We ran r2SCAN ΔSCF on HSE06 geometries on an In atom (bonded to 4 O at 2.02 to 2.34 Å and 1 N at 2.17 Å; bonded to the added N; 2.2 Å into the amorphous In2O3 from the interface) at an O vacancy with 2 N in place of 2 O beside it (charge +3; spin moment 1 μB; 1.0 Å into the amorphous In2O3 from the interface) in a stack of a-HfO$_{2}$/a-In$_{2}$O$_{3}$ stack (remark: atoms' shifts narrowly missed their lab check; one small model of the interface; the mean of any spin-split line; includes a wider rearrangement of the stack; an unsure alignment; atoms move off their sites; the defect has rebonded away from its first site) and found that its ΔE$_{B}$(In 3d) relative to the same atom in the defect-free system is 0.34 eV.
When an In atom (with a share of the trapped electrons; neighbours O at 2.06, 2.16, 2.18 and 2.43 Å; nearest metal In at 2.85 Å; 2.09 Å from the defect) at an O vacancy holding one H (charge -1; as H on metal; the missing O was bonded to 3 In and 1 Zn; nearest metals In at 2.1 Å, In at 2.1 Å, Zn at 2.2 Å, In at 2.6 Å and Zn at 3.7 Å) in amorphous indium gallium zinc oxide with an atomic ratio of In:Ga:Zn = 10:1:1 is calculated with HSE06 ΔSCF on r2SCAN geometries (remark: not checked against measurements; a learned potential made the glass; it may ionize in a larger cell; metals trap two of the electrons, and in HSE06 such forms are almost never as stable as charge +1; without the cell's charged background, about 0.2 eV higher per unit of positive charge), the In 3d chemical shift in binding energy, referenced to the average of all In sites in the defect-free film is -0.34 eV.
When an In atom (with a share of the trapped electrons; neighbours O at 2.05, 2.23, 2.25 and 2.27 Å; nearest metal Ga at 2.84 Å; 1.78 Å from the defect) at an O vacancy with one H 2.0 Å away (charge -1; as H on metal; the missing O was bonded to 3 In and 1 Ga; the metals nearest to the vacant site are Ga at 1.8 Å, In at 1.8 Å, In at 2.2 Å, In at 2.4 Å and Ga at 3.8 Å) in amorphous indium gallium zinc oxide with an atomic ratio of In:Ga:Zn = 3:2:1 is calculated with LAK ΔSCF on r2SCAN geometries (remark: not checked against measurements; a learned potential made the glass; it may ionize in a larger cell; metals trap two of the electrons, and in HSE06 such forms are almost never as stable as charge +1; without the cell's charged background, about 0.2 eV higher per unit of positive charge), the In 3d chemical shift in binding energy, referenced to the average of all In sites in the defect-free film is -0.73 eV.